Crystal & Space group & System & Functional & Lowest zone-centre optic mode frequency (negative when imaginary) [cm^-1] \\
\hline
Ba$_{3}$O$_{9}$PbZr$_{2}$ & P$\bar{3}$m1, no. 164 & - & MACE-MPA-0 (machine-learned potential) & -49.90 \\
AlGaZn$_{2}$ & C2/m, no. 12 & at 12 GPa & GGA-PBEsol & 89.95 \\